Crystal & Space group & Functional & Result \\
\hline
YRu3Si7 & #167 & r²SCAN & electric field gradient (EFG) Vzz at yttrium nuclei 4.82 ×10²¹ V/m²; η of the EFG at Y 0.00; electric field gradient (EFG) Vzz at ruthenium nuclei -2.54 ×10²¹ V/m²; η of the EFG at Ru 0.71; size of the Ru NMR quadrupolar coupling CQ 28.3 MHz; highest Ru NQR frequency 7.85 MHz \\
ScTi2Mn9 & #166 & r²SCAN & electric field gradient (EFG) Vzz at scandium nuclei 0.13 ×10²¹ V/m²; η of the EFG at Sc 0.00; size of the Sc NMR quadrupolar coupling CQ 0.699 MHz; highest Sc NQR frequency 0.150 MHz; electric field gradient (EFG) Vzz at titanium nuclei -1.88 ×10²¹ V/m²; η of the EFG at Ti 0.00 \\
Cs2GaH3P4O14 & P21/c & r²SCAN & electric field gradient (EFG) Vzz at cesium nuclei -4.97 ×10²¹ V/m²; η of the EFG at Cs 0.32; size of the Cs NMR quadrupolar coupling CQ 0.412 MHz; highest Cs NQR frequency 0.087 MHz; electric field gradient (EFG) Vzz at gallium nuclei 1.32 ×10²¹ V/m²; η of the EFG at Ga 0.46 \\
TlScSe4 & #125 & r2SCAN+rVV10 & electric field gradient (EFG) Vzz at thallium nuclei -4.90 ×10²¹ V/m²; η of the EFG at Tl 0.00; electric field gradient (EFG) Vzz at scandium nuclei 1.25 ×10²¹ V/m²; η of the EFG at Sc 0.00; size of the Sc NMR quadrupolar coupling CQ 6.67 MHz; highest Sc NQR frequency 1.43 MHz \\
olivine-type NaYbGeO4 & - & r²SCAN & electric field gradient (EFG) Vzz at sodium nuclei 1.26 ×10²¹ V/m²; η of the EFG at Na 0.56; size of the Na NMR quadrupolar coupling CQ 3.18 MHz; highest Na NQR frequency 1.67 MHz; electric field gradient (EFG) Vzz at germanium nuclei 5.80 ×10²¹ V/m²; η of the EFG at Ge 0.94 \\
Y3Co7Zn2 & #166 & r²SCAN & electric field gradient (EFG) Vzz at zinc nuclei -7.84 ×10²¹ V/m²; η of the EFG at Zn 0.00; size of the Zn NMR quadrupolar coupling CQ 23.1 MHz; highest Zn NQR frequency 6.94 MHz \\
Ag2AsSe2S & #36 & r2SCAN+rVV10 & electric field gradient (EFG) Vzz at silver nuclei -5.94 ×10²¹ V/m²; η of the EFG at Ag 0.63; electric field gradient (EFG) Vzz at arsenic nuclei -5.13 ×10²¹ V/m²; η of the EFG at As 0.25; size of the As NMR quadrupolar coupling CQ 38.6 MHz; highest As NQR frequency 19.5 MHz \\
BiNiSe & Pmn21 & r²SCAN & electric field gradient (EFG) Vzz at bismuth nuclei 68.7 ×10²¹ V/m²; η of the EFG at Bi 0.10; size of the Bi NMR quadrupolar coupling CQ 701 MHz; highest Bi NQR frequency 117 MHz; electric field gradient (EFG) Vzz at nickel nuclei 2.07 ×10²¹ V/m²; η of the EFG at Ni 0.43 \\
PrCu2Ge2 & #139 & r²SCAN & electric field gradient (EFG) Vzz at copper nuclei -1.07 ×10²¹ V/m²; η of the EFG at Cu 0.00; size of the Cu NMR quadrupolar coupling CQ 5.70 MHz; highest Cu NQR frequency 2.85 MHz; electric field gradient (EFG) Vzz at germanium nuclei 7.00 ×10²¹ V/m²; η of the EFG at Ge 0.00 \\
Na3(CO3)2 & #58 & r²SCAN & electric field gradient (EFG) Vzz at carbon nuclei 3.18 ×10²¹ V/m²; η of the EFG at C 0.03 \\
ordered K2Sn0.5Ge0.5Se3 & #1 & r2SCAN+rVV10 & electric field gradient (EFG) Vzz at tin nuclei -11.7 ×10²¹ V/m²; η of the EFG at Sn 0.99; electric field gradient (EFG) Vzz at germanium nuclei -7.66 ×10²¹ V/m²; η of the EFG at Ge 0.96; size of the Ge NMR quadrupolar coupling CQ 36.3 MHz; highest Ge NQR frequency 5.58 MHz \\
ScRhF6 & #148 & r²SCAN & electric field gradient (EFG) Vzz at fluorine nuclei 15.0 ×10²¹ V/m²; η of the EFG at F 0.14 \\